{"compound": "Fe2GaCrO6", "space_group": "Pc", "method": "r2SCAN+U", "density [g/cm³]": 5.50, "energy above competing phases [meV/atom]": 21}
{"compound": "LuAgSe2", "space_group": "P-3m1, No. 164", "method": "r2SCAN+rVV10", "density [g/cm³]": 8.02, "energy above competing phases [meV/atom]": 4, "cohesive energy [eV/atom]": 4.64, "experimental value": "LuAgSe2 (orthorhombic, AgErSe2 type, P212121): density = 7.64 g/cm³ (X-ray density)"}
{"compound": "FeNiP", "space_group": "P-62m, No. 189", "method": "r²SCAN", "density [g/cm³]": 7.37, "energy above competing phases [meV/atom]": 52, "cohesive energy [eV/atom]": 4.62, "states at Fermi level [per eV per atom]": 0.16}
{"compound": "C3NBr", "space_group": "P21/m, No. 11", "method": "r2SCAN+D4", "density [g/cm³]": 2.29, "energy above competing phases [meV/atom]": 806}